## cubic Cu in Fm-3m, no. 225, Zn-Cl complex formed by replacing two Cu atoms with one Zn and one Cl, supercell of 108 sites, pair distance 2.87 Å, ideal sites 2.53 Å apart, 4 shared host neighbours
DFT (r2SCAN) results
closest Cl-Cu contact: 2.40 Å
distance of the chlorine atom from its nominal lattice position: 0.25 Å